Computed values

Gd2S3-type Y2O3 in Pnma, La on Y's site, site 4c at 0.18 0.25 0.2, in the growth that favours it most; r2SCAN with HSE06 band edges (remark: further charges may be stable); charge-state 0 formation energy (EF at the VB maximum) 0.55 eV
tetragonal AuPt₂Cr in P4/mmm; r2SCAN+SOC; magnetocrystalline anisotropy K -6.02 MJ/m³; magnetic anisotropy energy (MAE) -2.3 meV per magnetic atom